First-principles data

According to HSE, the V_O + 2H defect close to the β-Ga$_{2}$O$_{3}$(-201)/amorphous SiO$_{2}$ interface (1.0 Å into the β-Ga2O3 from interface 1) (remark: one site in one model; not checked against measurements) has a binding energy (positive if bound) relative to 2 separate atoms of interstitial H 5.2 Å into the β-Ga2O3 (Fermi level at the CBM of β-Ga2O3) of 1.49 eV.